GGA-PBE run on vacancy-ordered double perovskite Cl6Cs2Pb, (110)-oriented surface, 3.8 Å thick finished: calculated E_g = 1.70 eV